First-principles data

| Crystal | Symmetry | Method | Average DOS within approximately ±0.4 eV of the Fermi level [states/eV per atom] | Excess enthalpy over a mechanical mixture of P-62m Zr₂Al and P-62m Hf₂Al [meV per atom] |
|---|---|---|---|---|
| monoclinic ordered Hf₁.₇₅Zr₀.₂₅Al | Cm | HISS | 0.386 | 2.866 |